Calculated properties

Formula  Functional  Shortest distance from Li to another atom [Å]
β-LiAsSe2  PBEsol  2.688